Simulation summary

MgNi3As2 (C2/m)
functional: r2SCAN
electric field gradient (EFG) Vzz at magnesium nuclei: 0.86 ×10²¹ V/m²
η of the EFG at Mg: 0.71
size of the Mg NMR quadrupolar coupling CQ: 4.12 MHz
highest Mg NQR frequency: 1.14 MHz

HfPdPt (#164)
functional: r2SCAN
electric field gradient (EFG) Vzz at hafnium nuclei: 17.3 ×10²¹ V/m²
η of the EFG at Hf: 0.00
size of the Hf NMR quadrupolar coupling CQ: 1411 MHz
highest Hf NQR frequency: 302 MHz

Li8BaAg4 (#139)
functional: r2SCAN
electric field gradient (EFG) Vzz at barium nuclei: 1.10 ×10²¹ V/m²
η of the EFG at Ba: 0.00
size of the Ba NMR quadrupolar coupling CQ: 6.25 MHz
highest Ba NQR frequency: 3.13 MHz
electric field gradient (EFG) Vzz at silver nuclei: 8.99 ×10²¹ V/m²
η of the EFG at Ag: 0.97

ScIr5Al4 (#123)
functional: r2SCAN
electric field gradient (EFG) Vzz at scandium nuclei: -2.21 ×10²¹ V/m²
η of the EFG at Sc: 0.00
size of the Sc NMR quadrupolar coupling CQ: 11.7 MHz
highest Sc NQR frequency: 2.52 MHz

Fr2PtS2 (#71)
functional: r²SCAN+rVV10
electric field gradient (EFG) Vzz at francium nuclei: -20.1 ×10²¹ V/m²
η of the EFG at Fr: 0.71
electric field gradient (EFG) Vzz at sulfur nuclei: -11.3 ×10²¹ V/m²
η of the EFG at S: 0.62
size of the S NMR quadrupolar coupling CQ: 19.0 MHz
highest S NQR frequency: 10.1 MHz

ScIr7 (#225)
functional: r2SCAN
electric field gradient (EFG) Vzz at scandium nuclei: 0.00 ×10²¹ V/m²

ScAuAs2 (#129)
functional: r2SCAN
electric field gradient (EFG) Vzz at scandium nuclei: 1.51 ×10²¹ V/m²
η of the EFG at Sc: 0.00
size of the Sc NMR quadrupolar coupling CQ: 8.05 MHz
highest Sc NQR frequency: 1.73 MHz

Na3Ti2VTe6 (C2/m)
functional: r²SCAN+rVV10
electric field gradient (EFG) Vzz at titanium nuclei: 2.43 ×10²¹ V/m²
η of the EFG at Ti: 0.58
size of the Ti NMR quadrupolar coupling CQ: 14.5 MHz
highest Ti NQR frequency: 3.00 MHz
electric field gradient (EFG) Vzz at vanadium nuclei: 3.03 ×10²¹ V/m²
η of the EFG at V: 0.16

BiInSn2S5 (#36)
functional: r²SCAN+rVV10
electric field gradient (EFG) Vzz at bismuth nuclei: 5.97 ×10²¹ V/m²
η of the EFG at Bi: 0.24
size of the Bi NMR quadrupolar coupling CQ: 60.9 MHz
highest Bi NQR frequency: 10.1 MHz
electric field gradient (EFG) Vzz at indium nuclei: 8.53 ×10²¹ V/m²
η of the EFG at In: 0.96

NbFeCoIr (#47)
functional: r2SCAN
electric field gradient (EFG) Vzz at niobium nuclei: 2.43 ×10²¹ V/m²
η of the EFG at Nb: 0.53
size of the Nb NMR quadrupolar coupling CQ: 18.8 MHz
highest Nb NQR frequency: 3.06 MHz
electric field gradient (EFG) Vzz at iron nuclei: 5.24 ×10²¹ V/m²
η of the EFG at Fe: 0.66

Ca6RuTe2 (#189)
functional: r²SCAN+rVV10
electric field gradient (EFG) Vzz at ruthenium nuclei: 4.96 ×10²¹ V/m²
η of the EFG at Ru: 0.00
size of the Ru NMR quadrupolar coupling CQ: 55.2 MHz
highest Ru NQR frequency: 16.6 MHz
electric field gradient (EFG) Vzz at tellurium nuclei: -3.36 ×10²¹ V/m²
η of the EFG at Te: 0.00

RhPd2Pt9 (#123)
functional: r2SCAN
electric field gradient (EFG) Vzz at rhodium nuclei: -0.75 ×10²¹ V/m²
η of the EFG at Rh: 0.00
electric field gradient (EFG) Vzz at palladium nuclei: -0.52 ×10²¹ V/m²
η of the EFG at Pd: 0.00
size of the Pd NMR quadrupolar coupling CQ: 8.26 MHz
highest Pd NQR frequency: 2.48 MHz

Ag6RhF12 (#148)
functional: r2SCAN
electric field gradient (EFG) Vzz at silver nuclei: 3.94 ×10²¹ V/m²
η of the EFG at Ag: 0.46
electric field gradient (EFG) Vzz at rhodium nuclei: -2.93 ×10²¹ V/m²
η of the EFG at Rh: 0.00

MnPd6Sn (#123)
functional: r2SCAN
electric field gradient (EFG) Vzz at manganese nuclei: 0.19 ×10²¹ V/m²
η of the EFG at Mn: 0.00
size of the Mn NMR quadrupolar coupling CQ: 1.52 MHz
highest Mn NQR frequency: 0.455 MHz
electric field gradient (EFG) Vzz at tin nuclei: -0.95 ×10²¹ V/m²
η of the EFG at Sn: 0.00

C16H20Cl2FeMnN6O2 (#2)
functional: r²SCAN+rVV10
electric field gradient (EFG) Vzz at manganese nuclei: -2.11 ×10²¹ V/m²
η of the EFG at Mn: 0.28
size of the Mn NMR quadrupolar coupling CQ: 16.8 MHz
highest Mn NQR frequency: 4.97 MHz
electric field gradient (EFG) Vzz at iron nuclei: 12.5 ×10²¹ V/m²
η of the EFG at Fe: 0.05

CaAl5 (P6/mmm)
functional: r2SCAN
electric field gradient (EFG) Vzz at calcium nuclei: 1.43 ×10²¹ V/m²
η of the EFG at Ca: 0.00
size of the Ca NMR quadrupolar coupling CQ: 1.41 MHz
highest Ca NQR frequency: 0.303 MHz